Computed values

With r2SCAN+rVV10, we obtain for P21/c Ca3WO6(001) on Fm-3m CaS(100) an ideal work of separation (W<sub>sep</sub>) of 1.58 J/m2, a minimum interfacial distance of 2.25 Å and an interfacial dipole of -1.21 eV.
With HSE06 with spin–orbit coupling, we obtain for the Al<sub>0.5625</sub>Ga<sub>0.4375</sub>As<sub>0.875</sub>Sb<sub>0.125</sub>/In<sub>0.125</sub>Ga<sub>0.875</sub>As<sub>0.3125</sub>P<sub>0.6875</sub> heterojunction, pseudomorphic on GaAs(001) a conduction band lineup (In<sub>0.125</sub>Ga<sub>0.875</sub>As<sub>0.3125</sub>P<sub>0.6875</sub> measured from Al<sub>0.5625</sub>Ga<sub>0.4375</sub>As<sub>0.875</sub>Sb<sub>0.125</sub>) of -0.0550 eV, a valence band lineup (Al<sub>0.5625</sub>Ga<sub>0.4375</sub>As<sub>0.875</sub>Sb<sub>0.125</sub> measured from In<sub>0.125</sub>Ga<sub>0.875</sub>As<sub>0.3125</sub>P<sub>0.6875</sub>) of 0.162 eV, a calculated bandgap of Al<sub>0.5625</sub>Ga<sub>0.4375</sub>As<sub>0.875</sub>Sb<sub>0.125</sub> of 1.66 eV and a calculated bandgap of In<sub>0.125</sub>Ga<sub>0.875</sub>As<sub>0.3125</sub>P<sub>0.6875</sub> of 1.77 eV.
Calculations on BaO<sub>2</sub> (110) (I4/mmm) deposited on CuGaS<sub>2</sub> (101) (I-42d) with r2SCAN+rVV10 yield an ideal work of separation (W<sub>sep</sub>) of 0.519 J/m2, a minimum interfacial distance of 1.91 Å and an interfacial dipole of -1.64 eV.
Calculations on P4/mbm V3B2(201) on I-42d CuBSe2(101), fit 2 with r2SCAN+rVV10 with HSE06 band edges (remark: this method failed a lab check: a barrier's change between two metals on one substrate) yield an n-type Schottky barrier height of 1.21 eV and a p-type Schottky barrier height of 1.13 eV.
Calculations on Fm-3m Co2FeAl(110) on Fm-3m Au(110) with r2SCAN+rVV10 yield an ideal work of separation (W<sub>sep</sub>) of 3.17 J/m2, a minimum interfacial distance of 2.56 Å and a work function difference (Co<sub>2</sub>FeAl minus Au) of -0.244 eV.
With r2SCAN+rVV10, we obtain for Fm-3m Ag(111) on Pn-3m Cu2O(111) (remark: this method failed a lab check: work of separation) an ideal work of separation (W<sub>sep</sub>) of 1.75 J/m2.
Calculations on the (1 1 2) face of Ni<sub>2</sub>Mn (No. 141) with DFT-r2SCAN yield a surface formation energy of 2.31 J/m2.
With r2SCAN+rVV10 with HSE06 band edges, we obtain for F-43m NbFeSb(110) on Ia-3 La2O3(110) a valence band lineup (NbFeSb measured from La<sub>2</sub>O<sub>3</sub>) of 3.29 eV and a conduction band lineup (NbFeSb measured from La<sub>2</sub>O<sub>3</sub>) of -0.366 eV.